TaCuGaAl (Pmmm, No. 47), neutral Ga antisite on the Cu site (GaCu), 32-atom cell by HSE06 → average DOS within approximately ±0.4 eV of the Fermi level 0.198 states/eV per atom
Hf<sub>2</sub>PdNiSi<sub>4</sub> (Pm, No. 6), substitutional Ge impurity at the Si site (GeSi) (site 4 of 4), 1 in 16 by vdW-DF-C09 → average DOS within approximately ±0.4 eV of the Fermi level 0.479 states/eV per atom